DFT results

Formula; Theory; Remark; Result
P63/mmc AgCoO2 (10-10) on a P63/mmc AgAlO2 (10-10) substrate; r²SCAN+rVV10 with HSE06 band edges; -; "VBM of AgCoO2 relative to AgAlO2 0.00 eV; CBM of AgCoO2 relative to AgAlO2 -0.08 eV"
P-4m2 AlGaAs2 (100) [zincblende (110)] on an I-42d CdSiAs2 (110) substrate; hybrid DFT (HSE06); not checked against measurements; "VBM of AlGaAs2 relative to CdSiAs2 -0.06 eV; CBM of AlGaAs2 relative to CdSiAs2 0.24 eV"
R-3m ScAlCO (01-12) on an Ia-3 Sc2O3 (100) substrate; r²SCAN+rVV10 with HSE06 band edges; -; "VBM of ScAlCO relative to Sc2O3 3.87 eV; CBM of ScAlCO relative to Sc2O3 -0.65 eV"
P212121 BaGeO3(001) on Fm-3m Ar(100); r²SCAN+rVV10 with HSE06 band edges; -; "VBM of BaGeO3 relative to Ar 4.40 eV; CBM of BaGeO3 relative to Ar -0.50 eV"
Fdd2 Au2O3 (110) on a P-43m Cu3TaSe4 (100) substrate; r²SCAN+rVV10 with HSE06 band edges; -; "VBM of Au2O3 relative to Cu3TaSe4 -0.36 eV; CBM of Au2O3 relative to Cu3TaSe4 -0.25 eV"
P-4m2 Si3Ge (110) [diamond structure (100)] on a Fdd2 Ba3P4 (010) substrate; r²SCAN+rVV10 with HSE06 band edges; -; "VBM of Si3Ge relative to Ba3P4 0.46 eV; CBM of Si3Ge relative to Ba3P4 0.22 eV"
P-3m1 SrMg2Sb2 (0001) on an I-42d ZnSiAs2 (110) substrate; r²SCAN+rVV10 with HSE06 band edges; -; "VBM of SrMg2Sb2 relative to ZnSiAs2 0.30 eV; CBM of SrMg2Sb2 relative to ZnSiAs2 -0.10 eV"
Pm-3m SrTiO3 (100) on a P4/nmm BiOF (001) substrate; r²SCAN+rVV10 with HSE06 band edges; -; VBM of SrTiO3 relative to BiOF 0.92 eV